DFT results

formula  system  functional  remark  O 1s binding energy relative to the average for oxygen in the defect-free film [eV]
InGaZnO$_4$ (amorphous)  O atom (neighbours Ga at 1.81 Å (which has 4 O), Ga at 1.85 Å (4 O), Zn at 2.08 Å (4 O)), defect-free, melt-quenched sample 5  LAK ΔSCF on r²SCAN geometries  not checked against measurements; a learned potential made the glass  0.73